Calculated properties

formula & symmetry & system & method & remark & result & observed \\
\hline
Zn$_3$Mn & P6$_3$/mmc & - & vdW-DF & - & total magnetic moment per atom 0.81 μB/atom & - \\
Hf3TiN4 & I4/mmm & P substituting for N (next to 4 Hf and 2 Ti), 1 in 16 & r²SCAN & - & DOS within ~0.4 eV of E$_F$ 0.354 states/eV per atom & - \\
PdPtSi & I-4m2 & (100) surface, 8.2 Å film & PW91 & - & DOS within ~0.2 eV of E$_F$ 0.420 states/eV per atom & - \\
Sn$_2$AuPt$_3$La$_2$Si$_2$ & C2 & - & GGA-PBE & doubtful: it includes the strain energy of another functional's geometry & heat of formation -0.77 eV atom⁻¹ & - \\
Nb$_2$AgLiTe$_6$ & C2/m & - & GGA-PBEsol & - & avg. distance from Nb to its 8 NNs 2.892 Å & - \\
half-Heusler NiScSb & - & neutral Sc interstitial, 24-atom cell & r²SCAN & doubtful: the moment doesn't fit the electron count, so bands are partly filled on this k-mesh & total spin magnetic moment of the cell 1.726 Bohr magnetons; maximum local spin moment 0.516 Bohr magnetons & - \\
InGaSSe & P3m1 & sheet, 2 layers & PET-OMAD-S+D3(BJ) (machine-learned potential) & - & energy of cleavage 0.44 J m-2 & - \\
TaAlBa$_2$O$_6$ & P4/mmm & neutral Ba vacancy, 40-atom cell & GGA-PBE & doubtful: the moment doesn't fit the electron count, so bands are partly filled on this k-mesh & total spin magnetic moment of the cell 1.809 Bohr magnetons; maximum local spin moment 0.199 Bohr magnetons & - \\
Ag$_3$Au & R-3m & (11-20) surface, 7.4 Å film & EAM (force field) & - & surface energy 1.10 J m-2 & - \\
hcp Ag & - & (11-20) surface, 8.8 Å film & DFT-LDA & doubtful: it includes the strain energy of another functional's geometry & surface energy 1.29 J m-2 & Ag (Fm-3m): mean surface energy = 1.14 J/m² (crystal-vapor) \\
ordered In$_{0.75}$Ga$_{0.25}$Te & P-1 & (010) surface, 7.0 Å film & GGA-PBEsol & - & average nearest-neighbor distance 2.939 Å; vertical distance between the film's topmost and bottommost nuclei 6.522 Å; separation of the closest pair of atoms 2.862 Å & - \\
Ta$_3$Hf$_2$ & C2/m & (001) surface, 8.7 Å film & DFT-LDA & - & workfunction 3.83 eV & - \\